triclinic C18H14Cl2N2Zn (P-1) was studied in r2SCAN+rVV10, where its computed band gap equals 2.99 eV.
Within DFT (r2SCAN), monoclinic RbHPO3F (P21/c) is found to have an electron density of states mass of 0.53 m_e, an effective density of conduction states at 300 K of 9.7e+18 per cm³, a distance to the next conduction band of 0.49 eV, a hole mass of 21 m_e, a hole density of states mass of 14 m_e and an effective density of valence states at 300 K of 1.4e+21 per cm³.
triclinic V2Mo13 (P-1) was studied in DFT (r2SCAN), where its states at the Fermi level per eV per atom of its element (V 3d) equals 0.57 and its states at the Fermi level per eV per atom of its element (Mo 4d) equals 0.37.
cubic Ho2(CO3)3 (I213) was studied in DFT (r2SCAN), where its nearest neighbours (C–O) equals 1.27 Å and its nearest neighbours (Ho–O) equals 2.32 Å.
Co5Ir (Cmmm) was studied in DFT (r2SCAN), where its plasma frequency equals 6.34 eV, its rms Fermi velocity equals 4.79 ×10⁵ m/s, its resistivity times mean free path equals 6.78 ×10⁻¹⁶ Ω m², its lowest plasma frequency equals 6.06 eV, its highest plasma frequency equals 6.51 eV and its resistivity times mean free path along best axis equals 6.30 ×10⁻¹⁶ Ω m².
Within hybrid DFT (HSE06), monoclinic Na3TmBi2S6 (C2/m) (remark: 4f levels left out) is found to have a computed band gap of 2.72 eV.
Within DFT (r2SCAN), Ba2Ir3AgSn4 (P-4m2) is found to have a volume of 24.1 Å³ per atom.
Within DFT (r2SCAN), cubic ZrTaAl4 (F-43m) is found to have a volume of 16.5 Å³ per atom.
tetragonal Fr2SeBr4 (I4/mmm) was studied in r2SCAN+rVV10, where its distance to the next valence band equals 0.77 eV.
trigonal KLaMgBr6 (P-31c) was studied in r2SCAN+rVV10, where its field gradient Vzz (K) equals -0.038 ×10²¹ V/m², its field gradient's asymmetry (K) equals 0.00, its quadrupole coupling size (K) equals 0.055 MHz, its highest NQR line (K) equals 0.028 MHz, its field gradient Vzz (La) equals 3.89 ×10²¹ V/m² and its field gradient's asymmetry (La) equals 0.00.
orthorhombic Ca2Ga2Sn2O9 (Pbcn) was studied in r2SCAN shifted to the HSE06 gap, where its refractive index at long wavelengths equals 1.84, its electronic permittivity equals 3.39, its refractive index at 589 nm equals 1.87, its birefringence at long wavelengths equals 0.021, its birefringence at 589 nm equals 0.021 and its Abbe number equals 39.
Within DFT (r2SCAN), Na2CeInS4 (P2/m) is found to have a formation energy of -1.55 eV per atom.